Simulation summary

Al3Sc (#221), Ar at an interstitial site (Ar_i), kick-out configuration with Ar on the Al site, P_Ar = 1 bar, in the absence of compound formation
functional: r2SCAN+rVV10 on rescaled r2SCAN geometries
remark: not checked against measurements; the small cell strains the interstitial, raising its energy
log10 of the solubility in Ar atoms per host atom (100 °C): -112.9
log10 of the solubility in Ar atoms per host atom (400 °C): -65.2
log10 of the solubility in Ar atoms per host atom (800 °C): -43.1

Σ59 (3 3 10)[1-10] symmetric tilt grain boundary in bcc Nb
functional: LAK + Landauer transport
remark: the same calculation in r2SCAN missed its lab check
specific resistance: 0.790 fΩ m²
mean electron reflection probability: 59.8 %
Landauer conductance per area: 0.7571 ×10¹⁵ S/m²

O2 adsorbed on Al-terminated RuAl(100)
functional: rev-vdW-DF2
shortest bond from adsorbate O to surface Al: 1.80 Å
O-O bond length within the adsorbate: 1.49 Å

YAG (Y3Al5O12) (#230), S substituting for O (S_O)
functional: r2SCAN
distance from the S atom to its nearest neighbour, O (charge +6): 1.52 Å
displacement of the S atom from the lattice site (charge +6): 1.48 Å
distance from the S atom to its nearest neighbour, O (charge +4): 1.60 Å
displacement of the S atom from the lattice site (charge +4): 1.21 Å
distance from the S atom to its nearest neighbour, O (charge +2): 1.70 Å
displacement of the S atom from the lattice site (charge +2): 0.68 Å

zinc blende GaN with Mg on 8.33% of the cation sites and O on 8.33% of the anion sites, stress-free, one quasi-random Ga44Mg4N44O4 cell
functional: r2SCAN
remark: the same calculation in HSE06 missed its lab check
theoretical band gap (counting any defect levels): 2.1 eV

a Ge dangling bond (backed by three Ge) with added F near the interface of nitrided GeO2 on Ge(001), 0.9 Å into the Ge from interface 1
functional: HSE06
remark: one site in one model
net spin moment (charge state 0): 0.00 μB
length of the F atom's shortest bond, to Ge (charge state 0): 1.754 Å
intrinsic atomic orbital (IAO) charge of the F atom (charge state 0): -0.52 e

gas-phase reaction ZnBr2 + H2O → ZnBr(OH) + HBr
functional: transition-state theory on PBE0-D3(BJ)//ωB97M-V
remark: not checked against measurements; the saddle lies below the separated products; the barrier from the reactants' complex may be much higher
log10 of the rate per molecule in s⁻¹ under 100 Pa of the co-reactant (200 °C): -4.2
log10 of the rate per molecule in s⁻¹ under 100 Pa of the co-reactant (300 °C): -2.3
log10 of the rate per molecule in s⁻¹ under 100 Pa of the co-reactant (400 °C): -1.3

HI adsorbate on an ε-TaN(10-11) slab with N termination
functional: optB88-vdW//rev-vdW-DF2
remark: the same calculation in rev-vdW-DF2 missed its lab check; some starts fell apart, so it may be short-lived
adsorption energy (negative if bound): -1.15 eV